Computed values

We ran HSE06 on r2SCAN geometries on an O atom (bonded to 1 In, 1 Ga and 1 Zn; 3.08 Å from the defect) at an O vacancy holding two H (charge 0; as two H on metals; the missing O was bonded to 2 In, 1 Ga and 1 Zn; nearest metals Ga at 2.1 Å, In at 2.2 Å, Zn at 2.3 Å, In at 2.5 Å and Zn at 3.2 Å) in InGaZnO4 in the amorphous state (remark: such values missed their lab check; a learned potential made the glass) and found that its quadrupole coupling C_Q of ¹⁷O is 6.14 MHz.